Calculations on a Ca(Y)-N(O) pair in cubic yttrium(III) oxide (Ia-3) (charge +2, spin 1, on the Y site with 6 O at a mean 2.28 Å, about C1 symmetry, nucleus: Ca with 5 O at 2.22 to 2.39 Å and 1 N at 2.45 Å, part of the defect, 2.45 Å from the atom with the most spin) with PBEsol on HSE06 geometries yield a C_Q(⁴³Ca) of -5.88 MHz and a local spin population from Voronoi analysis of 0.029 electrons.
With r2SCAN, we obtain for one excess W atom in hydrogenated a-SiCN at 21 at.% H (charge q = +4, E_F − E_VBM = E_g/2, mean of the per-cell minimum-energy sites) (remark: not checked against measurements; the glass is a bond-switching model; the guest binds to a flaw of the glass in some cells; the glass settled further in some cells) a solution energy relative to bulk W of 7.04 eV and a solution energy relative to a free W atom of -0.89 eV.
Calculations on the aqueous cleavage of the Si-O bond of Si(OH)3-OB(OH)3⁻ (a cluster model of borosilicate glass) by two HF (with 3 extra water molecules treated explicitly, 1 mol L⁻¹ preassembled etchant, via an associative pathway) with PBE0-D3(BJ)/SMD//B3LYP-D4 (remark: this method missed its lab check) yield a maximum Gibbs energy rise from the reactants or any minimum to a later transition state at 25 °C of 68.2 kJ/mol and a log10 of the Eyring rate constant per bond (s⁻¹) at 25 °C and 1 M preassociated etchant of 0.8.
With r2SCAN+rVV10 on r2SCAN geometries, we obtain for one impact of a neutral 50 eV Ar atom on Si(111), with one H on each top Si atom, after 5.2 exchanges per nm² of H for F (incident along the normal, on a line that passes 1.28 Å from F 1.6 Å above the top and 1.25 Å from Si 0.1 Å below the top, slab at 0 K) (remark: not checked against measurements; a longer run might end differently; one trajectory, not a mean) an energy of the relaxed slab containing the Ar, plus the ejecta at rest, minus that of the untouched slab and the free projectile of 11.38 eV.
Calculations on S on As's site next to a vacancy of Ga in zinc-blende GaAs (F-43m) (charge 0, C3v symmetry, local vibrational mode: the only one, 2-fold degenerate) with r2SCAN (remark: the ground state's spin is unsure; a nearby empty level may soften the modes too much; another spin is lower in r2SCAN; may lie within the host's longitudinal optical band) yield a harmonic frequency shift Δω for ³⁴S relative to ³²S at the defect's sulfur site of -6.5 cm-1.
With r2SCAN molecular dynamics, we obtain for the recoil ejection of HfS from the surface of initially bare monoclinic HfO2(-111), then modified (O replaced by S: 3.1 per nm²) (kick along the outward normal to the group HfS as a whole with ligands that it shared with its neighbours, which has 4 Hf-O, 1 Hf-S and 1 S-Hf bonds to the surface and whose Hf lies 1.48 Å below the highest atom, 1.31 nm² cell at 0 K, one trajectory after a recoil of 17.27 eV, the departing fragment being the kicked atoms with any ligands that hung on them, less any that have broken away) (remark: may be off, as the trajectory didn't conserve energy well) an E_⊥ of the departing fragment at 14.43 fs of 15.18 eV, an E_⊥ of the departing fragment at 29.12 fs of 12.31 eV, an E_⊥ of the departing fragment at 42.4 fs of 10.20 eV, an E_⊥ of the departing fragment at 60.1 fs of 7.80 eV, an E_⊥ of the departing fragment at 80.83 fs of 5.42 eV and an E_⊥ of the departing fragment at 107.83 fs of 3.13 eV.
Calculations on a single Co adatom on two layers of pseudomorphic Re on Ru(0001) with RPBE (remark: not checked against measurements; the added element's arrangement is assumed) yield an adatom migration barrier for hopping in the most favourable direction of 0.266 eV.
With RPBE//rev-vdW-DF2, we obtain for CH3CCH* → CH2CCH* + H* on the Al-terminated NiAl(100) surface a forward activation barrier from the adsorbed reactant of 1.27 eV and an E_TS − E(gas-phase reactant) of -0.88 eV.
Calculations on SiH2Cl2(ads) → SiH2Cl(ads) + Cl(ads) on the Rh(100) surface with RPBE//rev-vdW-DF2 (remark: it probably has a faster way to split; no saddle was found on the path; a reactant or product has no intact minimum; further bonds break past the saddle; the reactant is unbound in this method, so this means little) yield an activation energy along the proposed path, from the adsorbed reactant of 0.00 eV.
With CCSD(T)//ωB97X-D3(BJ), we obtain for the gas-phase electron-impact dissociative ionization e + B(CF3)2 → B(CF3)⁺ + CF3 + 2e (remark: not checked against measurements) a thermochemical onset at 0 K of 13.40 eV.
With B3LYP-D4/C-PCM, we obtain for the first transition state in the aqueous cleavage of the Si-H bond of Si-H at a corner of a ten-atom cage cut from silicon and capped with H, as on a (111) face (a cluster model of silicon) by OH⁻ with N(CH3)4⁺ (3 further explicit waters, etchant at 1 mol/L, its parts already together, associative path; at this point: Si-O forms) a Si–H distance to the leaving group of 1.486 Å, a magnitude of the unstable-mode frequency of 104 cm-1, a silicon–oxygen separation along the forming bond of 2.524 Å and an angle between the forming bond and the leaving-group bond of 77 deg.
Calculations on interstitial Ti in V2AlC (P63/mmc) with optB86b-vdW on r2SCAN geometries (remark: not checked against measurements; it pushes an atom of V off its site) yield a solution energy of Ti relative to bulk Ti of 3.47 eV.
With r2SCAN+rVV10, we obtain for a 3-atom Pd cluster on TiN(111) terminated by a complete O layer at the positions of the next N layer (putative global minimum, unreacted with the surface) (remark: this method missed its lab check; an idealized termination) an E_b/n relative to isolated adatoms (positive = attractive) of 0.34 eV, a ΔE for detaching one adatom to infinite separation on the surface of 0.75 eV and an average energy per atom needed to remove all atoms of the cluster from the surface to vacuum as free atoms of 2.17 eV.
Calculations on the band of the rock of NH2 bonded to Si (4 modes per cell) at the reacting site before the step N-H* + Hf(MeCp)2Me(OMe) → N-Hf(MeCp)2(OMe)* + CH4 on β-Si3N4(0001) functionalized with NH2 at 6.0/nm² and NH at 6.0/nm² (supercell cross-section 1.5 nm²) with r2SCAN+rVV10 (remark: not checked against measurements) yield a per-cell infrared absorption intensity for light polarized normal to the surface of 8.8 km/mol.
With r2SCAN+rVV10 on rescaled r2SCAN geometries, we obtain for diffusion of interstitial Br in tungsten mononitride (WN) (Pm-3m) (resting state: Br_N + kicked-out N) (remark: not checked against measurements; the lowest interstitial has a host atom off its site, which may take a high barrier to reach; in the undisturbed crystal it would dissolve less, bind to vacancies much more strongly and perhaps move faster; the small cell strains the interstitial, raising its energy; a lower path may have been missed) a classical energy barrier to three-dimensional migration (no ZPE) of 5.04 eV and an energy barrier to diffusion in 3D with zero-point vibrational energy from r2SCAN of 5.02 eV.
With r2SCAN on HSE06 geometries, we obtain for Re on Ga's site in wurtzite GaN (P63mc) (charge +1, spin 1/2, about Cs symmetry, nucleus: Ga with 4 N at 1.93 to 1.97 Å, 3.15 Å from the atom with the most spin) a local spin population from Voronoi analysis of 0.000 electrons.